Calculations on Co in an interstitial position complexed with substitutional In in Si-I (charge 0, spin 1, about C3v symmetry, nucleus: Si with 4 Si at 2.35 to 2.36 Å, 4.52 Å from the atom with the most spin, mean of 3 alike) with HSE06 (remark: the isotropic part lacks core polarization) yield an A_iso(²⁹Si) of -3.94 MHz and a silicon-29 dipolar hyperfine coupling constant (A∥ − A_iso)/2 of -0.46 MHz.
With r²SCAN on HSE06 geometries, we obtain for S substituting for C complexed with B substituting for Si in 4H-SiC (4H polytype, charge 0, spin 1/2, on the hexagonal site of C and the hexagonal site of Si, about Cs symmetry, nucleus: Si with 3 C at 1.83 to 1.84 Å and 1 S at 2.23 Å, with the most spin) (remark: the cell is far too small for this state; sensitive to the k-mesh; the isotropic part lacks core polarization) an A_iso(²⁹Si) of -31.8 MHz and a silicon-29 dipolar hyperfine coupling constant (A∥ − A_iso)/2 of -16.2 MHz.